First-principles data

When the nearest metal to an H on metal at interstitial H (charge -1) in amorphous In-Ga oxide (In:Ga = 3:1) is calculated with r2SCAN ΔSCF (remark: not checked against measurements; a learned potential made the glass; some sites include a lasting rearrangement of the glass; most sites probably have a lower form), the scatter (1σ) of the core-level Ga 2p binding-energy shift (over 8 sites where that is Ga) is 0.22 eV.